DFT results

formula; symmetry; functional; density [g/cm³]; energy above competing phases [meV/atom]
Nd2TeS2; P-3m1; HSE06+D3; 5.78; 27